DFT results

TlV(SO4)2 [P-3] | r2SCAN+U | site-projected magnetic moment of V: 1.58 μB
BaCa3Cu [Pm-3m] | r2SCAN | site-projected magnetic moment of Ba: 0.14 μB
Y4CSb2 [I4/mmm] | r2SCAN+rVV10 | site-projected magnetic moment of C: -0.04 μB
Ni2FeSe3 [P21/m] | r2SCAN+rVV10 | site-projected magnetic moment of Fe: 3.12 μB
FeMnO6Sr2 [Fm-3m] | r2SCAN+U | site-projected magnetic moment of Mn: 2.84 μB | site-projected magnetic moment of Fe: 3.59 μB | site-projected magnetic moment of O: 0.05 μB
Ag3CrS8Ti3 [R-3m] | r2SCAN | site-projected magnetic moment of Cr: 2.67 μB | site-projected magnetic moment of Ti: -0.48 μB
F6LiRe [R-3] | r2SCAN | site-projected magnetic moment of Re: 0.93 μB | site-projected magnetic moment of F: 0.06 μB
O6PdPuSr2 [R-3] | r2SCAN | site-projected magnetic moment of Pd: 0.19 μB | site-projected magnetic moment of Pu: 3.33 μB
Hf2Sb3Zr3 [P63/mcm] | r2SCAN | site-projected magnetic moment of Hf: 0.03 μB | site-projected magnetic moment of Zr: 0.23 μB
CuIO6Tl [P312] | r2SCAN | site-projected magnetic moment of Cu: 0.74 μB
InNi2RuSc4 [R-3m] | r2SCAN | site-projected magnetic moment of Ni: 0.45 μB | site-projected magnetic moment of Ru: 0.17 μB | site-projected magnetic moment of In: 0.06 μB
AgCl9K3Mn2 [P-3m1] | r2SCAN+U+rVV10 | site-projected magnetic moment of Ag: -0.19 μB | site-projected magnetic moment of Mn: 4.27 μB